Q: What does LDA on r2SCAN+rVV10 geometries give for a shorted capacitor of wurtzite ZnO (0001) between Cu(111) electrodes (8 cation planes thick, fcc Cu strained to fit the film, abrupt single-domain model) (remark: the same calculation in HSE06 missed its lab check; sensitive to the k-mesh; a band edge is near the Fermi level in r2SCAN+rVV10, so carriers may spill into the film)?
A: The φ$_{Bn}$ at the interface where P points from the electrode into the film is -0.51 eV, the electron barrier Φ$_{e}$ at the interface with positive bound polarization charge is -0.11 eV, the Φ$_{p}$ (P pointing away from the interface) is 1.26 eV and the Schottky barrier for holes Φ$_{Bp}$ (P toward the contact) is 0.86 eV.

Task: estimate the HSE06 band edges on the r2SCAN+rVV10 line-up result for a tetragonal P4mm PbZr$_{0.5}$Ti$_{0.5}$O$_{3}$(001) ferroelectric capacitor with Ir(001) electrodes under short-circuit boundary conditions (film thickness 17 cation planes ending in (Zr,Ti)O$_{2}$, alloy treated as ordered, fcc Ir matched to the film, single-domain model with abrupt interfaces) (remark: this method missed its lab check; carriers spilled into the film in r2SCAN+rVV10, so barriers and fields reflect a pinned band edge, not the interface).
Answer: φ$_{Bn}$ at the interface where P points from the electrode into the film 1.44 eV, electron barrier Φ$_{e}$ at the interface with positive bound polarization charge 0.18 eV, Φ$_{p}$ (P pointing away from the interface) 2.11 eV and Schottky barrier for holes Φ$_{Bp}$ (P toward the contact) 3.37 eV

Q: What does PBEsol on r2SCAN+rVV10 geometries give for a (001)-oriented ferroelectric PbZr$_{0.5}$Ti$_{0.5}$O$_{3}$ film (P4mm) sandwiched between short-circuited iridium-terminated IrAl(001) electrodes (17 cation planes thick, ending in (Zr,Ti)O2, ordered alloy, CsCl-type IrAl strained to fit the film, abrupt single-domain model) (remark: the same calculation in HSE06 missed its lab check; the electrode is strained by up to 5.7%; sensitive to the k-mesh; carriers spilled into the film in r2SCAN+rVV10, so barriers and fields reflect a pinned band edge, not the interface)?
A: The φ$_{Bn}$ at the interface where P points from the electrode into the film is 0.93 eV, the electron barrier Φ$_{e}$ at the interface with positive bound polarization charge is -0.26 eV, the Φ$_{p}$ (P pointing away from the interface) is 1.49 eV and the Schottky barrier for holes Φ$_{Bp}$ (P toward the contact) is 2.67 eV.

Q: What does spin-polarized r2SCAN+rVV10 on geometries relaxed without spin give for (0001)-oriented wurtzite Ga$_{0.67}$Sc$_{0.33}$N between shorted (111)-oriented palladium electrodes (thickness 8 cation planes, cation-ordered alloy (zigzag chains of the less abundant cation), fcc-Pd strained in plane to the ferroelectric, atomically sharp interfaces, monodomain) (remark: the same calculation in HSE06 missed its lab check)?
A: The φ$_{Bn}$ at the interface where P points from the electrode into the film is 2.25 eV, the electron barrier Φ$_{e}$ at the interface with positive bound polarization charge is 2.09 eV, the Φ$_{p}$ (P pointing away from the interface) is 1.23 eV and the Schottky barrier for holes Φ$_{Bp}$ (P toward the contact) is 1.39 eV.